The (010) surface of Cd2OS (space group Cm) (7.7 Å film) was studied in HSE06, where its computed band gap equals 2.22 eV.
Within LDA, β-RbSiH3 is found to have a computed band gap of 1.91 eV.
Within B3PW91, orthorhombic LiMg2InSe4 (space group Ama2, #40) is found to have a computed band gap of 2.55 eV.
A slab model of the (100) surface of V3Mo (~9 Å thick ({100} of the parent cubic lattice)) was studied in HSE06, where its computed band gap equals 0.00 eV.
Within r2SCAN, the (001) surface of Rh5In6 (space group Immm) (6.8 Å film) is found to have a computed band gap of 0.00 eV.
tetragonal La4Cu2O (1 0 0) (space group I4/mmm, #139) (film thickness 4.9 Å) was studied in HSE06, where its computed band gap equals 0.00 eV.
monoclinic Ti4W (0 0 1) (space group P21/m, #11) (film thickness 13.8 Å) was studied in PBEsol, where its computed band gap equals 0.00 eV.
Within PBEsol+DMFT, trigonal NaTl2CrCl6 (11-20) (space group P-3m1, #164) (film thickness 6.9 Å) is found to have a computed band gap of 2.33 eV.
trigonal HfTaNb (11-20) (space group P3m1, #156) (film thickness 7.0 Å) was studied in HSE06, where its computed band gap equals 0.00 eV.
orthorhombic Hf2TaMoSi2 (space group Pmn21, #31) was studied in HSE06, where its computed band gap equals 0.00 eV.
tetragonal BaAg2InSe4 (1 0 0) (space group I-42m, #121) (film thickness 10.8 Å) was studied in PBEsol, where its computed band gap equals 0.00 eV.
Within HSE06, CaMgCu (space group P-62m) is found to have a computed band gap of 0.00 eV.